DFT results

* K2ThBr6 (space group P2_1/c, no. 14): r²SCAN+rVV10 shifted to the HSE06 gap refractive index at long wavelengths 1.77, electronic permittivity 3.12, refractive index at 589 nm 1.80, birefringence at long wavelengths 0.010, birefringence at 589 nm 0.011, Abbe number 32
* BaMgTiF7 (space group P2_1/c, no. 14): r²SCAN+U shifted to the HSE06 gap refractive index at long wavelengths 1.52, electronic permittivity 2.30, refractive index at 589 nm 1.53, birefringence at long wavelengths 0.022, birefringence at 589 nm 0.024, Abbe number 81
* Np2H2IBr3 (space group P3m1, no. 156): r²SCAN+rVV10 shifted to the HSE06 gap refractive index at long wavelengths 2.12, electronic permittivity 4.48, refractive index at 589 nm 2.19, birefringence at long wavelengths 0.068, birefringence at 589 nm 0.087, Abbe number 20
* LiPaBr6 (space group C2, no. 5): r²SCAN+rVV10 shifted to the HSE06 gap refractive index at long wavelengths 1.97, electronic permittivity 3.87, refractive index at 589 nm 2.05, birefringence at long wavelengths 0.024, birefringence at 589 nm 0.030, Abbe number 15
* CrGeSbO6 (space group P4_2nm, no. 102): r²SCAN+U shifted to the HSE06 gap refractive index at long wavelengths 2.01, electronic permittivity 4.05, refractive index at 589 nm 2.05, birefringence at long wavelengths 0.117, birefringence at 589 nm 0.122, Abbe number 37
* BaCeN2 (space group P63/mmc): r²SCAN shifted to the HSE06 gap refractive index at long wavelengths 2.94, electronic permittivity 8.62, refractive index at 589 nm 3.74, birefringence at long wavelengths 0.039, birefringence at 589 nm 0.164, onset of direct absorption at 1 per μm 1.78 eV
* CsRbPb2Sb2 (space group P3m1, no. 156): r²SCAN+rVV10 shifted to the HSE06 gap refractive index at long wavelengths 3.43, electronic permittivity 11.8, refractive index at 589 nm 3.74, birefringence at long wavelengths 0.557, birefringence at 589 nm 1.238, onset of direct absorption at 1 per μm 0.83 eV
* VSe2 (space group R3m, no. 160): r²SCAN+rVV10 shifted to the HSE06 gap refractive index at long wavelengths 3.89, electronic permittivity 15.1, refractive index at 589 nm 3.99, birefringence at long wavelengths 0.796, birefringence at 589 nm 0.115, onset of direct absorption at 1 per μm 0.89 eV
* Rb6CuSi2O8 (space group P-1, no. 2): r²SCAN shifted to the HSE06 gap refractive index at long wavelengths 1.59, electronic permittivity 2.53, refractive index at 589 nm 1.61, birefringence at long wavelengths 0.061, birefringence at 589 nm 0.072, Abbe number 47
* NaLiNi(PO4)F (space group P2_1/c, no. 14): r²SCAN+U shifted to the HSE06 gap refractive index at long wavelengths 1.61, electronic permittivity 2.58, refractive index at 589 nm 1.62, birefringence at long wavelengths 0.007, birefringence at 589 nm 0.008, Abbe number 68
* LiAgPu2S4 (space group P2/m, no. 10): r²SCAN shifted to the HSE06 gap refractive index at long wavelengths 2.58, electronic permittivity 6.65, refractive index at 589 nm 2.89, birefringence at long wavelengths 0.329, birefringence at 589 nm 0.565, onset of direct absorption at 1 per μm 2.33 eV
* C5H4N2O3S2 (space group P-1, no. 2): r²SCAN+rVV10 shifted to the HSE06 gap refractive index at long wavelengths 1.96, electronic permittivity 3.84, refractive index at 589 nm 2.04, birefringence at long wavelengths 0.571, birefringence at 589 nm 0.680, Abbe number 14
* Mn2(CO3)3 (space group P1, no. 1): r²SCAN+U shifted to the HSE06 gap refractive index at long wavelengths 1.80, electronic permittivity 3.25, refractive index at 589 nm 1.94, birefringence at long wavelengths 0.197, birefringence at 589 nm 0.364, onset of direct absorption at 1 per μm 2.42 eV
* RbUO3I (space group P2_1/m, no. 11): r²SCAN+rVV10 shifted to the HSE06 gap refractive index at long wavelengths 2.01, electronic permittivity 4.05, refractive index at 589 nm 2.14, birefringence at long wavelengths 0.149, birefringence at 589 nm 0.294, onset of direct absorption at 1 per μm 2.70 eV
* Ac2FeN3 (space group Immm): r²SCAN shifted to the HSE06 gap refractive index at long wavelengths 3.35, electronic permittivity 11.2, refractive index at 589 nm 3.73, birefringence at long wavelengths 0.387, birefringence at 589 nm 1.445, onset of direct absorption at 1 per μm 1.05 eV
* C9H6N2O (space group P-1, no. 2): r²SCAN+rVV10 shifted to the HSE06 gap refractive index at long wavelengths 1.75, electronic permittivity 3.07, refractive index at 589 nm 1.80, birefringence at long wavelengths 0.337, birefringence at 589 nm 0.389, Abbe number 21